Simulation summary

r2SCAN on HSE06 geometries predicts that the complex formed by the Si vacancy and the F interstitial (V_Si–F_i) in 4H-silicon carbide [P63mc] (4H polytype, charge -2, spin 1/2, on the quasi-cubic site of Si, about Cs symmetry, nucleus: F with 1 C at 1.42 Å, part of the defect, 2.37 Å from the atom with the most spin) has a Voronoi spin population of the atom of 0.040 electrons.